First-principles data

Calculations on MgAs$_2$Se$_4$ (C2/m, no. 12) with DFT (r2SCAN) yield a ⟨q$_{Bader}$⟩(Mg) of 1.66 e, a ⟨q$_{Bader}$⟩(As) of 0.68 e and a ⟨q$_{Bader}$⟩(Se) of -0.75 e.
Calculations on Cu$_2$TlBr$_8$ (P$\bar{1}$, no. 2) with r2SCAN+rVV10 yield a ⟨q$_{Bader}$⟩(Tl) of 1.12 e, a ⟨q$_{Bader}$⟩(Cu) of 0.78 e and a ⟨q$_{Bader}$⟩(Br) of -0.33 e.
Calculations on Ta3Rh4In (Pmma) with DFT (r2SCAN) yield a ⟨q$_{Bader}$⟩(Ta) of 1.21 e, a ⟨q$_{Bader}$⟩(Rh) of -1.00 e and a ⟨q$_{Bader}$⟩(In) of 0.40 e.
With DFT (r2SCAN), we obtain for Ga$_4$Cu$_3$RuLa$_2$ (P$\bar{4}$m2, no. 115) a ⟨q$_{Bader}$⟩(La) of 1.53 e, a ⟨q$_{Bader}$⟩(Ru) of -0.77 e, a ⟨q$_{Bader}$⟩(Cu) of -0.53 e and a ⟨q$_{Bader}$⟩(Ga) of -0.18 e.
With r2SCAN+U+rVV10, we obtain for CoZnI$_4$ (I4$_1$/a, no. 88) a ⟨q$_{Bader}$⟩(Zn) of 0.81 e, a ⟨q$_{Bader}$⟩(Co) of 0.89 e and a ⟨q$_{Bader}$⟩(I) of -0.43 e.
Calculations on Na$_4$Si$_2$Te$_5$ (P$\bar{1}$, no. 2) with r2SCAN+rVV10 yield a ⟨q$_{Bader}$⟩(Na) of 0.85 e, a ⟨q$_{Bader}$⟩(Si) of 0.74 e and a ⟨q$_{Bader}$⟩(Te) of -0.97 e.
Calculations on RbCON4H (P-1) with DFT (r2SCAN) yield a ⟨q$_{Bader}$⟩(Rb) of 0.90 e, a ⟨q$_{Bader}$⟩(C) of 1.86 e, a ⟨q$_{Bader}$⟩(O) of -1.32 e, a ⟨q$_{Bader}$⟩(N) of -0.50 e and a ⟨q$_{Bader}$⟩(H) of 0.54 e.
With DFT (r2SCAN), we obtain for NaB$_{13}$C$_2$ (Imma, no. 74) a ⟨q$_{Bader}$⟩(Na) of 0.86 e, a ⟨q$_{Bader}$⟩(B) of 0.34 e and a ⟨q$_{Bader}$⟩(C) of -2.62 e.
With DFT (r2SCAN), we obtain for CuTiP (Pnma, no. 62) a ⟨q$_{Bader}$⟩(Ti) of 1.35 e, a ⟨q$_{Bader}$⟩(Cu) of 0.01 e and a ⟨q$_{Bader}$⟩(P) of -1.35 e.
With r2SCAN+U, we obtain for CoMnGaO4 (P4122) a ⟨q$_{Bader}$⟩(Co) of 1.38 e, a ⟨q$_{Bader}$⟩(Mn) of 1.82 e, a ⟨q$_{Bader}$⟩(Ga) of 1.98 e and a ⟨q$_{Bader}$⟩(O) of -1.30 e.
Calculations on Pt2O3 (Cmmm) with DFT (r2SCAN) yield a ⟨q$_{Bader}$⟩(Pt) of 1.29 e and a ⟨q$_{Bader}$⟩(O) of -0.86 e.
With DFT (r2SCAN), we obtain for Al$_2$CuIr (Cmme, no. 67) a ⟨q$_{Bader}$⟩(Ir) of -3.47 e, a ⟨q$_{Bader}$⟩(Cu) of -0.64 e and a ⟨q$_{Bader}$⟩(Al) of 2.05 e.
Calculations on ZnAuHf (P$\bar{6}$m2, no. 187) with DFT (r2SCAN) yield a ⟨q$_{Bader}$⟩(Hf) of 1.53 e, a ⟨q$_{Bader}$⟩(Au) of -1.37 e and a ⟨q$_{Bader}$⟩(Zn) of -0.16 e.
With DFT (r2SCAN), we obtain for InAg$_6$Sb (Pmm2, no. 25) a ⟨q$_{Bader}$⟩(Ag) of -0.06 e, a ⟨q$_{Bader}$⟩(In) of 0.39 e and a ⟨q$_{Bader}$⟩(Sb) of -0.01 e.
Calculations on Ga$_4$Cu$_6$Y (P$\bar{6}$m2, no. 187) with DFT (r2SCAN) yield a ⟨q$_{Bader}$⟩(Y) of 1.69 e, a ⟨q$_{Bader}$⟩(Cu) of -0.24 e and a ⟨q$_{Bader}$⟩(Ga) of -0.07 e.
Calculations on AuCs$_3$S (Pnma, no. 62) with r2SCAN+rVV10 yield a ⟨q$_{Bader}$⟩(Cs) of 0.75 e, a ⟨q$_{Bader}$⟩(Au) of -0.80 e and a ⟨q$_{Bader}$⟩(S) of -1.45 e.
Calculations on C$_{24}$H$_{36}$N$_2$O$_6$S$_2$ (P$\bar{1}$, no. 2) with r2SCAN+rVV10 yield a ⟨q$_{Bader}$⟩(C) of 0.00 e, a ⟨q$_{Bader}$⟩(H) of 0.11 e, a ⟨q$_{Bader}$⟩(O) of -1.41 e, a ⟨q$_{Bader}$⟩(N) of -1.15 e and a ⟨q$_{Bader}$⟩(S) of 3.41 e.
With DFT (r2SCAN), we obtain for manganese tetraboride (Pnnm, no. 58) a ⟨q$_{Bader}$⟩(Mn) of 0.74 e and a ⟨q$_{Bader}$⟩(B) of -0.19 e.
With r2SCAN+rVV10, we obtain for Bi$_2$Ba$_4$O (I4mm, no. 107) a ⟨q$_{Bader}$⟩(Ba) of 1.30 e, a ⟨q$_{Bader}$⟩(Bi) of -1.86 e and a ⟨q$_{Bader}$⟩(O) of -1.48 e.
With DFT (r2SCAN), we obtain for ZrSc$_6$S$_8$ (Fm$\bar{3}$m, no. 225) a ⟨q$_{Bader}$⟩(Sc) of 1.69 e, a ⟨q$_{Bader}$⟩(Zr) of 1.83 e and a ⟨q$_{Bader}$⟩(S) of -1.49 e.
Calculations on Rb3Ba2PaS6 (C2/m) with r2SCAN+rVV10 yield a ⟨q$_{Bader}$⟩(Rb) of 0.80 e, a ⟨q$_{Bader}$⟩(Ba) of 1.47 e, a ⟨q$_{Bader}$⟩(Pa) of 2.37 e and a ⟨q$_{Bader}$⟩(S) of -1.29 e.
Calculations on C$_{10}$H$_{12}$CuN$_4$O$_6$ (P$\bar{1}$, no. 2) with r2SCAN+rVV10 yield a ⟨q$_{Bader}$⟩(Cu) of 1.19 e, a ⟨q$_{Bader}$⟩(C) of 0.74 e, a ⟨q$_{Bader}$⟩(O) of -1.25 e, a ⟨q$_{Bader}$⟩(N) of -1.32 e and a ⟨q$_{Bader}$⟩(H) of 0.35 e.
With DFT (r2SCAN), we obtain for RuLa$_3$ (Pnma, no. 62) a ⟨q$_{Bader}$⟩(La) of 0.65 e and a ⟨q$_{Bader}$⟩(Ru) of -1.96 e.
Calculations on MoNbTe$_4$ (Pm, no. 6) with r2SCAN+rVV10 yield a ⟨q$_{Bader}$⟩(Nb) of 1.20 e, a ⟨q$_{Bader}$⟩(Mo) of 0.67 e and a ⟨q$_{Bader}$⟩(Te) of -0.47 e.